r2SCAN-L run on tetragonal Ta2Cu2Si2AsP (P4mm, #99), at the lattice parameters of Zr2Cu2Si2AsP finished: density of states within about 0.2 eV of the Fermi level = 0.413 states/eV per atom
DFT (PBEsol) run on orthorhombic YCuAl2 intermetallic (Cmcm, #63) finished: phonon-limited resistivity at 300 K = 34.7 μΩ cm
DFT (PBEsol) run on RbK2LaCl6 (R3) finished: theoretical band gap = 4.86 eV
hybrid DFT (HSE06) run on monoclinic K2Na2ThS4 (potassium sodium thorium sulfide) (C2/m, #12) finished: theoretical band gap = 3.56 eV